methylated amorphous SiO2 as a model for SiOCH, with 2.8 Si–CH3 nm⁻² and 1.4 OH nm⁻², reaction O-H* + TiBr4 → O-TiBr3* + HBr at a full inhibitor layer of (dimethylamino)trimethylsilane (bound by SiMe3(NMe2) + H* → SiC3H9* + C2H7N; 0.7 per nm²), cell footprint 1.45 nm², gas pressure set to 10 Pa by transition-state theory on HSE06-D3(BJ)//r2SCAN+rVV10 (remark: not checked against measurements; one patch of a glass that a learned potential made; the slab may have a lower form; with estimated vibrations) -> kB T² d ln k/dT for the reaction from the adsorbed state at 400 °C 0.97 eV, log10 k_fwd (k_fwd in s⁻¹, adsorbed reactant) at 400 °C 5.9, log10 kr (reverse reaction, kr in s⁻¹) at 400 °C 7.9, activation energy from the local Arrhenius slope for gaseous product desorption at 400 °C 0.37 eV, log10(k_des/s⁻¹) of the gaseous product at 400 °C 11.0, log10 of the probability of reaction per gas-surface collision at 400 °C -6.4
bilayer of α-In2Se3 (fourfold side down) in AbBcA CaAbC stacking, site order: bottom to top, uppercase = anion by r2SCAN+rVV10 (remark: not checked against measurements; rough, as the gap is nearly or fully closed; a layer's own planes slip at some shifts, so it may keep its form only by symmetry) -> E_VBM − E_vac(top) at 0.30 of the way from Γ to M -6.706 eV, wavefunction weight on layer 1 from the bottom at the valence band edge Ev 0.00 %, wavefunction weight on layer 2 from the bottom at the valence band edge Ev 100 %, zone-center conduction-band minimum (CBM) measured from the upper-surface vacuum level -6.639 eV, contribution of layer 1 from the bottom to the conduction band minimum 92 %, contribution of layer 2 from the bottom to the conduction band minimum 8 %
amorphous phase of In-Ga-Zn-O with 2:1:1 cation stoichiometry, O atom (bonded to 1 In, 1 Ga and 2 Zn; 3.46 Å from the defect) at interstitial H (charge +1; as a hydroxyl; nearest metals Zn at 2.5 Å, Ga at 2.5 Å, In at 2.6 Å, Ga at 2.7 Å and In at 2.8 Å) by r²SCAN (remark: such values missed their lab check; a learned potential made the glass) -> ¹⁷O quadrupole coupling C_Q (eQV_zz/h) 3.08 MHz, electric field gradient asymmetry parameter 0.74
H-passivated Si(100)-2×1 with each dimer atom bonded to one H, MoCl5 adsorbed on a full inhibitor layer of butylphosphonic acid (bound by BuPO3H2 + H* → PC4H10O3* + H2; 5.1 per nm²), less one molecule per cell,, cell footprint 1.18 nm², gas pressure set to 10 Pa by transition-state theory on HSE06-D3(BJ)//r2SCAN+rVV10 (remark: not checked against measurements; its electronic state is in doubt; with estimated vibrations) -> lg θeq for molecular adsorption at 400 °C, with no reactions considered -8.6
gas-phase ion-pair formation e⁻ + GeMe3(dmae) → GeMe3⁻ + dmae⁺ (rearranged) + e⁻, dmae: 2-dimethylaminoethoxo by B2GP-PLYP-D3(BJ)//ωB97X-D3(BJ) (remark: not checked against measurements) -> reaction threshold energy from thermochemistry at 0 K 7.70 eV
hydroxylated monoclinic ZrO2 (-111) surface with a bridging OH density of 4.5 nm⁻², reaction C4H9S* + H2O → BuSH + OH* at a full inhibitor layer of butanethiol (bound by BuSH + OH* → C4H9S* + H2O; 3.0 per nm²), 1.33 nm² periodic slab model by optB88-vdW//r2SCAN+rVV10 (remark: r2SCAN+rVV10 missed its lab check on layers' densities and losses) -> reaction barrier from the adsorbed state 0.59 eV, TS energy relative to separated reactants -0.27 eV, ΔEr for forming the adsorbed products from the non-interacting reactants -0.50 eV, net reaction energy with reactants and products at infinite separation 0.68 eV, gaseous product desorption energy 1.18 eV
amorphous-phase InGaZnO4, Ga atom (bonded to 4 O; 2.77 Å from the defect) at an O vacancy (charge +2; the missing O was bonded to 1 In and 2 Ga; nearest metals In at 2.1 Å, Ga at 2.6 Å, Ga at 2.7 Å, Ga at 2.8 Å and Zn at 3.0 Å) by r²SCAN (remark: such values missed their lab check; a learned potential made the glass; includes a lasting rearrangement of the glass) -> ⁷¹Ga quadrupolar coupling constant C_Q 26.6 MHz, electric field gradient asymmetry parameter 0.24
gaseous RhMeCl2⁺, doublet, cation of: dichloro(methyl)rhodium by ωB97X-D3(BJ) (remark: a ground state's spin is unsure) -> lowest Hirshfeld atomic spin density among the Cl atoms 0.10, maximum Hirshfeld atomic spin population for Cl 0.22
surface reaction AlH2(CH2CHCH2)_ads → AlH(CH2CHCH2)_ads + H_ads on CoAl(110), Al/Co termination by rev-vdW-DF2 (remark: this method puts whole depositions too far uphill) -> reaction energy with each species adsorbed separately -0.23 eV
CH3C(N)NC(CH2)CH2O + O → CH3C(N)NC(CH2)CHO + OH reaction with all species adsorbed on Cu(111) by rev-vdW-DF2 (remark: not checked against measurements) -> reaction energy with each species adsorbed separately -0.18 eV
Σ3 (111)[1-10] symmetric tilt grain boundary of CsCl-structured RuAl with N in interstitial sites, boundary loaded with 1.62 solute atoms per nm² by r²SCAN (remark: the solute's site lies off the boundary plane) -> shortest nitrogen-aluminum distance 1.84 angstrom, shortest nitrogen-ruthenium distance 2.02 angstrom, Bader charge qB of the N impurity -1.74 e, increase in normal expansion over the pure, solute-free grain boundary 0.10 angstrom
bare rutile TiO2(110), surface Ti atom (bonded to 5 O, and to N of the adsorbate; 1.0 Å below the adsorbate-free surface's top heavy atom) beside the adsorbed product of the step Hf(NMe2)4 → Hf(NMe2)3* + NMe2*, coverage 0.87 per nm² by r2SCAN on r2SCAN+rVV10 geometries (remark: the product may have lower forms; less sure, as electrons probably drifted into a level that the hole pulls down) -> Bader charge of Ti with the core hole (hole charge included) 2.00 e
gas-phase dissociation S2Cl2⁻ → SCl⁻ + SCl, parent molecule: disulfur dichloride by ωB97M-V//ωB97X-D3(BJ) (remark: not checked against measurements) -> E_diss at 0 K 2.13 eV
SiH3(NMe2) adsorbed on amorphous HfO2 with 6.7 OH per nm², coverage 0.84 per nm², intact by r2SCAN+rVV10 (remark: one small patch, and a learned potential made the glass) -> E_def,surf 0.22 eV, deformation energy of the adsorbate 0.23 eV, interaction energy between the deformed adsorbate and the deformed surface -1.50 eV, ΔEc,nl on adsorption (nonlocal dispersion term) -0.54 eV
amorphous SiBCN with 8% H (modelled as Si28B24N54C8H10), one H2O molecule, at one cell's bottleneck, in a ring of 4 Si, 5 B and 9 N atoms, centred 1.78 Å from the nearest atom of the undisturbed glass, closest contact O to H 1.86 Å by rev-vdW-DF2 on r2SCAN+rVV10 geometries (remark: not checked against measurements; the glass is a bond-switching model; for the intact gas, which may also react with the glass; a lower path may be missing) -> permeation barrier (highest point on the lowest-barrier path through the glass, relative to the free gas) -0.06 eV, activation energy for diffusion, from the most stable site to the top of the easiest path through the glass 0.78 eV
hexagonal GaN (layered, basal planes fixed flat) with site occupancies of 8.33% Zn (cation) and 8.33% O (anion), fully relaxed, single Ga44Zn4N44O4 SQS by r2SCAN+rVV10 -> mean atomic charge of Ga from Bader analysis 1.72 e, mean atomic charge of Zn from Bader analysis 1.19 e, mean atomic charge of N from Bader analysis -1.70 e, mean atomic charge of O from Bader analysis -1.35 e
Rh(CH2CHCH2)(CO)2* → Rh(CH2CHCH2)(CO)* + CO* step on Si-terminated RhSi(011), MnP prototype, with b < a < c by r2SCAN+rVV10//rev-vdW-DF2 (remark: the same calculation in rev-vdW-DF2 missed its lab check) -> activation barrier relative to the adsorbed reactant 0.57 eV, transition-state energy relative to the gas-phase reactant -2.58 eV
amorphous Ga-Zn oxide (Ga:Zn = 1:2), Ga atom (neighbours O at 1.82, 1.87 and 1.88 Å; nearest metal Zn at 2.85 Å; 1.79 Å from the defect) with the most spin in its sphere at an O vacancy (charge +1; the missing O was bonded to 1 Ga and 2 Zn; nearest metals Zn at 1.4 Å, Ga at 1.8 Å, Zn at 3.0 Å, Zn at 3.3 Å and Ga at 3.4 Å) by LAK on r2SCAN geometries (remark: not checked against measurements; a learned potential made the glass; the isotropic part lacks core polarization; this form is never the stable one in HSE06) -> ⁶⁹Ga isotropic hyperfine coupling constant 2006 MHz, smallest-magnitude ⁶⁹Ga A-tensor principal value 1931 MHz, ⁶⁹Ga hyperfine coupling Ayy (intermediate-magnitude principal value) 1931 MHz, principal ⁶⁹Ga HFCC (largest in magnitude) 2156 MHz
Si–C bond cleavage by HF in the low-k organosilicate cluster model Si(OSiH3)(OH)2-CH3 in aqueous solution, associative attack at 1 molar etchant, with 3 more water molecules included explicitly by LC-ωPBE-D3(BJ)/SMD//B3LYP-D4 (remark: this method missed its lab check; the change with temperature is unreliable) -> log10 of the pseudo-first-order Eyring rate constant per bond in s⁻¹ at 80 °C and 1 mol/L etchant -12.9
rutile TiO2 with 4 Sn for Ti in 8 formula units, one quasi-random cell, stress-free, space group Cm, the ideal rutile cell's axes a ≤ b, single domain at 0 K and fixed strain by r2SCAN+rVV10 with PBEsol's Born charges and ε∞ (remark: this method missed its lab check; the cell is polar, so this may be a frozen ferroelectric's response; undoped rutile TiO2 comes out much too soft) -> ΔD/(ε0 ΔE) along c between E = ±1 MV/cm 42.8, field-induced polarization at 1 MV/cm along c (stiffer field polarity) 3.69 μC cm⁻², Wst at 1 MV/cm (along c, stiffer sense) 1.83 J/cm³, induced dipole moment per unit volume at 1 MV/cm along +c or −c, whichever is dielectrically softer 3.71 μC cm⁻², dielectric energy storage density at 1 MV/cm along the more polarizable of the +c and −c directions 1.84 J/cm³
InAl7N8 in Cm, Gd on Al's site, an ordered alloy, on the 2a site with 4 N neighbours at a mean 1.91 Å by DD-RSH-CAM -> d_min(Gd–N), q = +1 2.19 angstrom, Gd displacement from the ideal lattice site, charge state +1 0.10 angstrom, d_min(Gd–N), q = 0 2.20 angstrom, Gd displacement from the ideal lattice site, charge state 0 0.04 angstrom
Mo in Im-3m, Rh on Mo's site at the 1/2⟨111⟩ screw dislocation, Burgers vector 1/2⟨111⟩, line along ⟨111⟩, one defect per 8.1 Å of line by RPBE on PBEsol geometries (remark: the same calculation in r2SCAN missed its lab check in other metals) -> Eb to the dislocation, positive if attractive 0.83 eV
amorphous phase of In-Ga-Zn-O with 5:1:6 cation stoichiometry, O atom (bonded to 3 In and 1 Zn; 2.65 Å from the defect) at an O vacancy (charge 0; the missing O was bonded to 1 In and 3 Zn; nearest metals In at 1.5 Å, Zn at 1.5 Å, Zn at 2.4 Å, Zn at 2.9 Å and In at 3.5 Å) by HSE06 on r2SCAN geometries (remark: such values missed their lab check; a learned potential made the glass; it may ionize in a larger cell; the sign means little, as η is near 1) -> ¹⁷O quadrupole coupling C_Q (eQV_zz/h) 1.78 MHz
cassiterite (tin dioxide), N_O, q = -1, defect density 1×10²⁰ cm⁻³, without phonon-carrier scattering, orientational average by PBEsol (partly with r2SCAN force constants) + T-matrix and Boltzmann transport (remark: the same calculation in r2SCAN missed its lab check on dopants that give free carriers; the defect's scattering is probably a little low) -> κL (300 K, boundary MFP 20 nm) 10.4 W/mK, κL (300 K, boundary MFP 100 nm) 19.3 W/mK, κL (300 K, boundary MFP 1000 nm) 29.6 W/mK